Calculated properties

Crystal & Space group & Functional & Result \\
\hline
Mg$_{7}$NiO$_{8}$ & P4/mmm & r2SCAN+U shifted to the HSE06 gap & refractive index at 589 nm (across c) 1.77; refractive index at 589 nm (along c) 1.74 \\
La$_{3}$Au$_{4}$Ga$_{4}$ & Immm & r²SCAN & plasma frequency 4.02 eV; rms Fermi velocity 4.75 ×10⁵ m/s; resistivity times mean free path 15.3 ×10⁻¹⁶ Ω m²; lowest plasma frequency 2.80 eV; highest plasma frequency 4.65 eV; resistivity times mean free path along best axis 11.0 ×10⁻¹⁶ Ω m² \\
Y$_{4}$ZnSi$_{3}$ & Pmm2 & r²SCAN & nearest neighbours (Zn–Si) 2.50 Å; nearest neighbours (Si–Si) 2.52 Å; nearest neighbours (Y–Si) 2.97 Å; nearest neighbours (Y–Zn) 3.00 Å \\
C26H22Br2N2O4 & P-1 & r2SCAN+rVV10 & hole mass (at 6° from [1−10]) 1.4 m_e; hole mass (at 12° from [110]) 24 m_e \\